{"formula": "AuCO3", "sg": "R-3c", "xc": "MS-B86bl", "calculated band gap Eg [eV]": 0.00}
{"formula": "sodium zinc iron fluoride Na2ZnFeF6", "sg": "Amm2", "case": "2 + 2 superlattice", "xc": "GGA-PBEsol", "total magnetic moment per atom [μB/atom]": 0.40}
{"formula": "indium bismuth vanadium oxide InBiV2O8", "sg": "P2/c", "case": "2 + 2 superlattice", "xc": "r²SCAN", "ΔEf [eV atom⁻¹]": -2.20}
{"formula": "cesium zinc phosphide CsZnP", "sg": "P6_3/mmc", "xc": "PET-OMAD-S (machine-learned potential)", "elastic stiffness coefficient c44 [GPa]": 16.68, "highest phonon frequency at q = 0 for the cell used in the calculation [cm-1]": 313.0, "VRH Poisson's ratio": 0.219, "polycrystalline longitudinal sound velocity [km/s]": 3.919, "S-wave velocity of the polycrystalline material [km/s]": 2.350, "ΘD (elastic) [K]": 256.9}
{"formula": "CrCoCuIn", "sg": "P4/nmm", "case": "1 + 1 superlattice", "xc": "BEEF-vdW", "density of electronic states g(E) within roughly 0.4 eV on either side of the Fermi level [states/eV per atom]": 0.820, "electron spin polarization in an energy window around EF [%]": 38.55, "maximum local spin moment [Bohr magnetons]": 2.916}
{"formula": "Fe-Pt-Co-Ni compound Fe4Pt6CoNi", "sg": "P4/mmm", "case": "1 + 1 superlattice", "xc": "r²SCAN", "atomic volume [A^3/atom]": 13.7}
{"formula": "Zr-Sn-Pt compound Zr2SnPt", "sg": "C2/m", "case": "2 + 2 superlattice", "xc": "GGA-PBEsol", "ΔEf [eV atom⁻¹]": -0.78}
{"formula": "SnGeTe2", "case": "nanosheet", "xc": "rSCAN", "remark": "doubtful", "VBM depth below vacuum [eV]": 4.95}